First-principles data

PET-OMAD-S (machine-learned potential) predicts that In2GaBP4 in Pmm2 has a mean κ_lat (T = 300 K) of 18.13 W/(m·K) and a mean phonon thermal conductivity κph at room temperature, excluding phonon-isotope scattering of 18.37 W/(m·K). r2SCAN meta-GGA gives Cu3Ge in Pm-3m a mean atomic volume of 12.4 Å3/atom. PET-OMat-S+D3(BJ) (machine-learned potential) gives In2Te5(I) in Cc a softest optical mode frequency at q = 0 (negative if unstable) of 18.57 cm^-1. r2SCAN+SOC gives trigonal TaV3Zn2C2 in P3m1 a calculated band gap of 0.00 eV.